Calculated properties

compound & symmetry & system & method & result \\
\hline
monoclinic Cs$_{3}$CeAc$_{2}$O$_{6}$ (cesium cerium actinium oxide) & C2/m & - & r2SCAN+U & site moments (Ce) 0.93 μB \\
orthorhombic Th$_{2}$NiB$_{10}$ (thorium nickel boride) & Pbam & - & DFT (r2SCAN) & quadrupole coupling size (Ni) 9.51 MHz; highest NQR line (Ni) 4.90 MHz \\
monoclinic Ba$_{3}$Al$_{2}$Sb$_{4}$ (barium aluminum antimonide) & C2/m & - & r2SCAN+rVV10 & states at Fermi level with spin-orbit coupling 0.04 per eV per atom \\
triclinic C$_{9}$H$_{19}$NO$_{7}$ & P1 & - & r2SCAN+rVV10 shifted to the HSE06 gap & onset of direct absorption at 1 per μm 6.62 eV; calculated onset above band gap 0.06 eV; onset of direct absorption at 10 per μm 6.78 eV; direct absorption at 589 nm 0.00 per μm; efficiency of an ideal solar cell 0.5 μm thick by direct absorption 0.0 % \\
monoclinic Ag$_{3}$SnSb (silver tin antimonide) & P2$_{1}$/m & 121Sb nuclear gamma resonance (NGR) spectrum & DFT (r2SCAN) & isomer shift against InSb (Sb) -2.41 mm/s; quadrupole coupling (Sb) -2.96 mm/s; field gradient Vzz (Sb) 6.75 ×10²¹ V/m²; field gradient's asymmetry (Sb) 0.63 \\
SnNb3Se6 & P63/mcm & - & hybrid DFT (HSE06) & calculated band gap with spin-orbit coupling 0.00 eV \\
trigonal Y$_{3}$Ir$_{2}$ intermetallic & P$\bar{3}$m1 & - & DFT (r2SCAN) & reflectance (450 nm) 49 %; reflectance (550 nm) 51 %; reflectance (633 nm) 48 %; reflectance (650 nm) 48 % \\
Ir4Ge5 & P21/m & - & DFT (r2SCAN) & states at the Fermi level per eV per atom of its element (Ir 5d) 0.19; states at the Fermi level per eV per atom of its element (Ge 4s) 0.022; states at the Fermi level per eV per atom of its element (Ge 4p) 0.096 \\